r²SCAN predicts that Ba₂Pt₄Ga₃Sb (barium platinum gallium antimonide) [P4̄m2] has a mean Bader basin volume V_Bader of Ba of 24.0 Å^3, a mean Bader basin volume V_Bader of Pt of 25.5 Å^3, a mean Bader basin volume V_Bader of Ga of 15.3 Å^3 and a mean Bader basin volume V_Bader of Sb of 21.8 Å^3. r²SCAN predicts that CuZnF₆ (copper zinc fluoride) [R3̄] has a mean Bader basin volume V_Bader of Cu of 6.5 Å^3, a mean Bader basin volume V_Bader of Zn of 7.6 Å^3 and a mean Bader basin volume V_Bader of F of 13.1 Å^3. r²SCAN gives intermetallic La₆MgAg₅ [Immm] a mean Bader basin volume V_Bader of La of 26.1 Å^3, a mean Bader basin volume V_Bader of Mg of 22.3 Å^3 and a mean Bader basin volume V_Bader of Ag of 32.0 Å^3. r²SCAN gives intermetallic Mg₄Pd₅Bi₄ [R3m] a mean Bader basin volume V_Bader of Mg of 6.7 Å^3, a mean Bader basin volume V_Bader of Pd of 25.3 Å^3 and a mean Bader basin volume V_Bader of Bi of 30.7 Å^3. r²SCAN gives Ni5Pt2 [C2/c] a mean Bader basin volume V_Bader of Ni of 10.4 Å^3 and a mean Bader basin volume V_Bader of Pt of 16.5 Å^3. r²SCAN gives Hf₅Sn₂C₃ (hafnium tin carbide) [R3̄m] a mean Bader basin volume V_Bader of Hf of 13.2 Å^3, a mean Bader basin volume V_Bader of Sn of 27.5 Å^3 and a mean Bader basin volume V_Bader of C of 14.2 Å^3. r²SCAN gives Sc3S4 [C2/m] a mean Bader basin volume V_Bader of Sc of 10.4 Å^3 and a mean Bader basin volume V_Bader of S of 28.2 Å^3. r²SCAN+U gives MgGe₄V₂O₁₂ [P1] a mean Bader basin volume V_Bader of Mg of 5.1 Å^3, a mean Bader basin volume V_Bader of Ge of 7.7 Å^3, a mean Bader basin volume V_Bader of V of 8.2 Å^3 and a mean Bader basin volume V_Bader of O of 14.7 Å^3. r²SCAN predicts that intermetallic Sr₂CaAu [Pnma] has a mean Bader basin volume V_Bader of Sr of 28.3 Å^3, a mean Bader basin volume V_Bader of Ca of 34.9 Å^3 and a mean Bader basin volume V_Bader of Au of 62.2 Å^3. r²SCAN gives NiRu2Al3 [Cmmm] a mean Bader basin volume V_Bader of Ni of 15.7 Å^3, a mean Bader basin volume V_Bader of Ru of 22.8 Å^3 and a mean Bader basin volume V_Bader of Al of 5.1 Å^3. r²SCAN predicts that CaMg₃₀ZnO₃₂ (calcium magnesium zinc oxide) [P4/mmm] has a mean Bader basin volume V_Bader of Ca of 9.8 Å^3, a mean Bader basin volume V_Bader of Mg of 4.5 Å^3, a mean Bader basin volume V_Bader of Zn of 8.5 Å^3 and a mean Bader basin volume V_Bader of O of 14.1 Å^3. r²SCAN gives SrLaSn2 [P4/mmm] a mean Bader basin volume V_Bader of Sr of 20.8 Å^3, a mean Bader basin volume V_Bader of La of 25.2 Å^3 and a mean Bader basin volume V_Bader of Sn of 39.6 Å^3. r²SCAN predicts that BaCoIn4 [Pmma] has a mean Bader basin volume V_Bader of Ba of 28.7 Å^3, a mean Bader basin volume V_Bader of Co of 17.1 Å^3 and a mean Bader basin volume V_Bader of In of 26.5 Å^3. r²SCAN gives HfTi2Ni2Pd2As4 [Pm] a mean Bader basin volume V_Bader of Hf of 13.2 Å^3, a mean Bader basin volume V_Bader of Ti of 10.5 Å^3, a mean Bader basin volume V_Bader of Ni of 12.4 Å^3, a mean Bader basin volume V_Bader of Pd of 18.0 Å^3 and a mean Bader basin volume V_Bader of As of 20.3 Å^3. r²SCAN predicts that Ce3CuSnS7 [P63] has a mean Bader basin volume V_Bader of Ce of 20.2 Å^3, a mean Bader basin volume V_Bader of Cu of 13.6 Å^3, a mean Bader basin volume V_Bader of Sn of 16.7 Å^3 and a mean Bader basin volume V_Bader of S of 26.7 Å^3. r²SCAN gives La₂Pt₄GeSi₃ [P4̄m2] a mean Bader basin volume V_Bader of La of 20.1 Å^3, a mean Bader basin volume V_Bader of Pt of 23.0 Å^3, a mean Bader basin volume V_Bader of Ge of 14.6 Å^3 and a mean Bader basin volume V_Bader of Si of 13.0 Å^3. r²SCAN+rVV10 gives Cs₂MgSnS₄ (cesium magnesium tin sulfide) [I4̄] a mean Bader basin volume V_Bader of Cs of 37.7 Å^3, a mean Bader basin volume V_Bader of Mg of 6.6 Å^3, a mean Bader basin volume V_Bader of Sn of 18.8 Å^3 and a mean Bader basin volume V_Bader of S of 36.8 Å^3. r²SCAN predicts that AcOCl [P4/nmm] has a mean Bader basin volume V_Bader of Ac of 22.4 Å^3, a mean Bader basin volume V_Bader of O of 13.9 Å^3 and a mean Bader basin volume V_Bader of Cl of 28.5 Å^3. r²SCAN predicts that barium orthophosphate (Ba₃(PO₄)₂) [P2₁/c] has a mean Bader basin volume V_Bader of Ba of 27.1 Å^3, a mean Bader basin volume V_Bader of P of 2.9 Å^3 and a mean Bader basin volume V_Bader of O of 19.0 Å^3. r²SCAN gives ZnGaSn2 [R3m] a mean Bader basin volume V_Bader of Zn of 17.8 Å^3, a mean Bader basin volume V_Bader of Ga of 21.8 Å^3 and a mean Bader basin volume V_Bader of Sn of 27.1 Å^3. r²SCAN predicts that VNi5Al4 [P4/mmm] has a mean Bader basin volume V_Bader of V of 10.4 Å^3, a mean Bader basin volume V_Bader of Ni of 17.0 Å^3 and a mean Bader basin volume V_Bader of Al of 5.7 Å^3. r²SCAN+rVV10 predicts that Cs₃Sr₂SnBr₉ (cesium strontium tin bromide) [P3̄m1] has a mean Bader basin volume V_Bader of Cs of 45.2 Å^3, a mean Bader basin volume V_Bader of Sr of 18.4 Å^3, a mean Bader basin volume V_Bader of Sn of 21.9 Å^3 and a mean Bader basin volume V_Bader of Br of 45.2 Å^3. r²SCAN gives Ba2InReO6 [Fm-3m] a mean Bader basin volume V_Bader of Ba of 21.7 Å^3, a mean Bader basin volume V_Bader of In of 10.8 Å^3, a mean Bader basin volume V_Bader of Re of 10.1 Å^3 and a mean Bader basin volume V_Bader of O of 12.6 Å^3. r²SCAN predicts that YCr₆P₄ (yttrium chromium phosphide) [P6̄m2] has a mean Bader basin volume V_Bader of Y of 14.1 Å^3, a mean Bader basin volume V_Bader of Cr of 11.3 Å^3 and a mean Bader basin volume V_Bader of P of 19.2 Å^3.